DFT results

According to SevenNet-l3i5 (machine-learned potential), Nb2C (space group P-3m1) has a volume of 14.3 Å³/atom.

At the PBEsol level, a (100) film of NbSiAs (about 10 Å thick) shows a work function of 4.51 eV.

At the PBEsol level, W2MoSiGe5 (space group C2) shows an energy of mixing from W2MoSi6 and W2MoGe6 in the C222 structure of 16.66 meV/atom.

At the PBE level, the (001) surface of PdAg2 (space group Immm) (4.3 Å film) shows a surface energy of 0.98 J/m2.

At the PET-OMat-S (machine-learned potential) level, Hf2Nb4B4C (space group C2) shows a bulk modulus of 196 GPa.

According to r2SCAN, a sheet of β-GaSe (N = 3 layers) has an ionization energy of 5.59 eV. As measured, GaSe (phase not stated) has an ionisation energy of 5.4 eV.

At the PBE level, MnFe3 (space group Cmmm) shows a density of states within about 0.4 eV of the Fermi level of 1.105 states/eV per atom, a spin polarisation near the Fermi level of 41.39 % and a largest spin moment on one atom of 2.297 μB.

At the PBE level, CaMgO4 (space group P21/c) shows a volume of 11.6 Å³/atom.

According to PBE, the (11-20) wurtzite GaP surface (thickness t = 9.7 Å) has an electron affinity of 3.88 eV. In experiments on GaP (F-43m), the electron affinity is 4 eV (300 K).

At the WC level, CoZn (space group P63/mmc) shows a density of states within about 0.2 eV of the Fermi level of 1.069 states/eV per atom, a spin polarisation near the Fermi level of -63.47 % and a largest spin moment on one atom of 1.410 μB.

At the PBE level, a neutral Hg vacancy (next to 1 Se and 3 Te) in CdHg2SeTe2 (space group P3m1) (24-atom cell) (remark: doubtful: the moment doesn't fit the electron count, so bands are partly filled on this k-mesh) shows a net spin moment of the cell of 0.591 μB and a largest spin moment on one atom of 0.095 μB.

According to PBE, Si3Ge2Sn (space group Imm2) has a volume of 23.9 Å³/atom.